DFT (PBEsol) run on Ta3WO6 (R3), Hf-on-Ta substitution (site 3 of 3), substituted fraction x = 1/12 finished: substitution energy = -1.79 eV
r²SCAN+SOC run on AgCu (P4/nmm), (100)-oriented surface, 5.7 Å thick finished: work function = 4.25 eV
r2SCAN meta-GGA run on HfZrTi2N4 (R-3m), Nb-on-Hf substitution, substituted fraction x = 1/4 finished: density of states within about 0.4 eV of the Fermi level = 0.380 states/eV per atom
BLYP run on Sr2Ni4MgZn5 (Cmmm) finished: volume = 18.5 Å³/atom
DFT (PBEsol) run on CrPdP (P-62m), (10-10)-oriented surface, 21.9 Å thick finished: mean distance to the nearest neighbour = 2.393 Å, distance between the film's outermost nuclei = 20.35 Å, shortest distance between two atoms = 2.318 Å
HSE06 hybrid DFT run on La3Ir2PtSn3 (P31m), Ga-on-Sn substitution, substituted fraction x = 1/9 (remark: doubtful: it includes the strain energy of another functional's geometry) finished: substitution energy = 0.38 eV
DFT (PBEsol) run on HgCrF6 (R-3), neutral Cr vacancy, 32-atom supercell, referenced to the pure elements finished: defect formation energy = 10.43 eV
r²SCAN+D3(BJ)-ATM run on MgZn3Ga2P2N8 (P1) finished: volume = 10.6 Å³/atom
r2SCAN meta-GGA run on Ba3YSb3 (C2/c), Ca-on-Ba substitution (4-fold site), substituted fraction x = 1/12 finished: lattice constant a = 10.65 Å, lattice constant b = 13.69 Å, lattice constant c = 8.590 Å, mean distance from the doped site to its 4 nearest neighbours = 3.336 Å, change in volume per atom = -1.418 %
SG4 run on Li4Ge2S5O (Cm) (remark: doubtful: it includes the strain energy of another functional's geometry) finished: energy of mixing from Li2GeO3 and Li2GeS3 in the Imm2 structure = 76.23 meV/atom
DFT (PBEsol) run on In6GaAlN8 (Pm), neutral interstitial N, 32-atom supercell finished: net spin moment of the cell = 1.041 μB, largest spin moment on one atom = 0.310 μB
HSE06+D3(BJ) run on MoVS3Se (Pmm2), neutral S vacancy (site 2 of 3), 24-atom cell, from the pure elements (remark: doubtful: it includes the strain energy of another functional's geometry) finished: defect formation energy = 2.84 eV
HSE06 hybrid DFT run on ScAlTa2O8 (Cmmm), (010)-oriented surface, 10.1 Å thick finished: mean distance to the nearest neighbour = 1.931 Å, distance between the film's outermost nuclei = 9.227 Å, shortest distance between two atoms = 1.848 Å
r2SCAN meta-GGA run on Cd2ZnSe3 (P31m), (10-10)-oriented surface, 18.8 Å thick finished: electron affinity = 4.33 eV
BEEF-vdW run on CoNiAuAgSn4 (Cm) finished: density of states within about 0.4 eV of the Fermi level = 0.629 states/eV per atom
DFT-LDA run on BaIrRhB2 (I-4m2), (100)-oriented surface, 7.8 Å thick finished: density of states within about 0.2 eV of the Fermi level = 0.353 states/eV per atom